DFT results

monoclinic LaNa2S2Te2Y (space group P2/m, No. 10) | PBEsol (remark: doubtful: the cell and its end members may not have kept one structure) | alloy formation enthalpy from the P2/m parent compounds Na2LaYS4 and Na2LaYTe4 73.71 meV per atom